## FeH$_{10}$C$_{8}$O$_{12}$ (No. 2)
r2SCAN+U+rVV10 results
electric field gradient V$_{zz}$ at Fe: 16.4 ×10²¹ V/m²
asymmetry parameter of the electric field gradient at Fe: 0.22